formula & symmetry & system & method & result \\
\hline
orthorhombic LiZnSnSbO$_6$ & Pnn2, no. 34 & - & DD-r2SCANH with spin-orbit coupling & calculated electronic band gap 5.3 eV \\
cubic LaPb$_7$ & Fm$\bar{3}$m, no. 225 & - & r2SCAN & modulus of rigidity 13 GPa; elastic modulus (E) 35 GPa \\
triclinic GdAg$_{14}$Cd$_6$InSn$_6$Te$_{14}$Se$_{14}$ & P1, no. 1 & - & r2SCAN+rVV10 & cell volume per atom 30 A^3/atom \\
hexagonal BaHfGe$_3$O$_9$ & P$\bar{6}$c2, no. 188 & H at an interstitial site & derived from HSE06, and from the study of a defect (r2SCAN, against HSE06's band edges) & defect formation energy of hydrogen in the +1 charge state at the hydrogen donor transition level 1.62 eV \\
cerussite (PbCO$_3$) & - & N-on-O substitution & the study of a defect (r2SCAN, against HSE06's band edges) & formation energy of the defect with the Fermi level at mid-gap, under growth conditions that favour it 2.25 eV \\
tetragonal Cu$_2$BeGeSe$_4$ & I$\bar{4}$2m, no. 121 & - & r2SCAN+rVV10 & enthalpy of formation -0.4 eV per atom \\
LaGeO2N & C2/c & - & r2SCAN+rVV10 & calculated electronic band gap 3.5 eV \\
trigonal Rb$_3$Ti$_8$N$_{12}$ & P$\bar{3}$m1, no. 164 & - & r2SCAN & enthalpy of formation -1.4 eV per atom \\
rhombohedral ScZr$_2$TlB$_5$ & R$\bar{3}$m, no. 166 & - & r2SCAN & magnetic moment 0.0 Bohr magnetons per atom \\
tetragonal Ag$_2$SnBr$_4$ & I4/mmm, no. 139 & - & r2SCAN+rVV10 & bulk elastic modulus 36 GPa \\
triclinic Na$_{10}$H(CH$_3$)(CN$_2$)$_4$ & P$\bar{1}$, no. 2 & - & G0W0@r2SCAN & calculated difference between the direct and fundamental G0W0 band gaps without excitonic effects 0.00 eV \\
monoclinic Y$_4$AlTe$_3$ & P2/c, no. 13 & - & PBEsol & magnetic moment 0.0 Bohr magnetons per atom \\
rhombohedral LuTa$_4$Re$_3$Os$_2$ & R$\bar{3}$m, no. 166 & - & r2SCAN & bulk elastic modulus 270 GPa \\
rhombohedral TiTa$_2$C$_2$ & R$\bar{3}$m, no. 166 & - & r2SCAN & cell volume per atom 12 A^3/atom \\
TaGe2 & P6222 & - & r2SCAN & enthalpy of formation -0.2 eV per atom \\
monoclinic VBO$_4$ & C2/c, no. 15 & - & r2SCAN & weighted surface energy of the Wulff shape 0.30 J/m²; area fraction of the dominant facet family in the Wulff shape 56 %; equilibrium crystal shape (ECS) flatness 1.91; elongation of the equilibrium morphology 1.21; Wadell sphericity of the Wulff polyhedron 0.81; 5 nm particle formation energy -2.444 eV per atom \\
ScTiTaOs4Al & P4/mmm & (210) surface & r2SCAN & surface energy γ 3.2 J/m² \\
rhombohedral CaPt$_4$P$_6$ & R$\bar{3}$, no. 148 & - & r2SCAN & cell volume per atom 17 A^3/atom \\
trigonal CaHg$_3$Cd$_3$O$_6$(OH)Cl & P$\bar{3}$m1, no. 164 & - & HSE06+D3 & calculated minimum vertical gap between the valence and conduction bands 2.35 eV; calculated SOC-corrected band gap 2.36 eV; density 7.32 g/cm3; decomposition energy ΔE$_d$ (compound minus competing phases) 24 meV atom⁻¹ \\
Ba3Mo2O7 & I4/mmm & - & r2SCAN & largest atomic magnetic moment 0.85 μB; μ_0M_s 0.00 T \\
rhombohedral Pb$_3$Ta$_2$S$_4$ & R$\bar{3}$m, no. 166 & - & vdW-DF3-opt2 & density 9.02 g/cm3; decomposition energy ΔE$_d$ (compound minus competing phases) 24 meV atom⁻¹; DOS(E$_F$) 0.35 per eV per atom \\
LiCuO2 & R-3m & (10-14) surface & r2SCAN+U+rVV10 & E$_{vac}$ − E$_F$ 5.6 eV \\
tetragonal ZrRe$_4$Ge$_2$ & P4$_2$/mnm, no. 136 & - & r2SCAN & magnetic moment 0.0 Bohr magnetons per atom \\
rhombohedral HfSn$_6$O$_8$ & R$\bar{3}$, no. 148 & - & r2SCAN & cell volume per atom 19 A^3/atom \\